DFT results

| compound | space group | case | functional | Bader charge of the B atom in charge state +4 [e] | Bader charge of the B atom in charge state +3 [e] | Bader charge of the B atom in charge state +2 [e] | Bader charge of the B atom in charge state 0 [e] | Bader charge of the B atom in charge state -1 [e] | Bader charge of the B atom in charge state -2 [e] |
|---|---|---|---|---|---|---|---|---|---|
| Mg3CdTe4 | P-43m | B on Te's site, an ordered alloy | r²SCAN+rVV10 | -0.04 | -0.05 | -0.88 | -1.35 | -1.63 | -2.01 |